Computed values

compound  method  remark  result
elementary step Mo(OH)* + * → MoO* + H* on Mo(321)  harmonic transition-state theory on r2SCAN+rVV10//rev-vdW-DF2  the same calculation in rev-vdW-DF2 missed its lab check on barriers  log10 of the forward rate constant in s⁻¹ (200 °C) 3.9; log10 of the forward rate constant in s⁻¹ (300 °C) 5.5; log10 of the forward rate constant in s⁻¹ (400 °C) 6.7; log10 of the backward rate constant in s⁻¹ (300 °C, per site at unit coverages) -6.2
Langmuir–Hinshelwood step cyclo[C(C(CH)(CH2))CCHC(CH2)CHCH](a) + O(a) → cyclo[C(C(C)(CH2))CCHC(CH2)CHCH](a) + OH(a) over Ru(10-15)  harmonic transition-state theory on r2SCAN+rVV10//rev-vdW-DF2  the same calculation in rev-vdW-DF2 missed its lab check on barriers  log10 of the forward rate constant in s⁻¹ (200 °C, per site at unit coverages) -3.2; log10 of the forward rate constant in s⁻¹ (300 °C, per site at unit coverages) -0.4; log10 of the forward rate constant in s⁻¹ (400 °C, per site at unit coverages) 1.6; log10 of the backward rate constant in s⁻¹ (300 °C, per site at unit coverages) 1.0
reaction RhCp(CO)2* + O* → Rh(cyclo[CCHCHCHCH])(CO)2* + OH* on Rh(111)  harmonic transition-state theory on rev-vdW-DF2  this method missed its lab check on barriers  log10 of the forward rate constant in s⁻¹ (200 °C, per site at unit coverages) 3.2; log10 of the forward rate constant in s⁻¹ (300 °C, per site at unit coverages) 4.8; log10 of the forward rate constant in s⁻¹ (400 °C, per site at unit coverages) 6.0
the reaction CH2CHCHCHO* + O* → CH2CHCHCO* + OH* on Ir(211)  harmonic transition-state theory on RPBE//rev-vdW-DF2  a much lower path may exist  log10 of the forward rate constant in s⁻¹ (200 °C, per site at unit coverages) -13.1; log10 of the forward rate constant in s⁻¹ (300 °C, per site at unit coverages) -8.5; log10 of the forward rate constant in s⁻¹ (400 °C, per site at unit coverages) -5.3; log10 of the backward rate constant in s⁻¹ (300 °C, per site at unit coverages) -7.9